- Th3Si4 (thorium silicide) in #115: DFT-PBEsol ωln 16.6 meV, London magnetic penetration depth of the defect-free crystal 69 nm, coherence length ξ of the defect-free superconductor 151 nm, Fermi-surface variation of the superconducting energy gap Δ 57 %, electron–phonon coupling constant times mean square phonon energy 283 meV²